DFT results

Q: What does r2SCAN give for LiSnF5 (C2/c, no. 15)?
A: The compression modulus is 20 GPa.

Q: What does r2SCAN give for LaPt2Si2 (I4/mmm, no. 139)?
A: The compression modulus is 137 GPa.

Q: What does r2SCAN give for MnFeB (C2/m, no. 12)?
A: The compression modulus is 181 GPa.

Q: What does r2SCAN+rVV10 give for ZrPdSn (F-43m)?
A: The compression modulus is 133 GPa.

Task: estimate the r2SCAN result for Zr3Ti2Ga3 (P63/mcm, no. 193).
Answer: compression modulus 118 GPa

Task: estimate the r2SCAN result for BaCa2MgSi2O8 (P-3, no. 147).
Answer: compression modulus 115 GPa

Task: estimate the r2SCAN result for CoAlSi (P21/m).
Answer: compression modulus 153 GPa

Task: estimate the r2SCAN result for Zr3SiO8 (I-42m).
Answer: compression modulus 228 GPa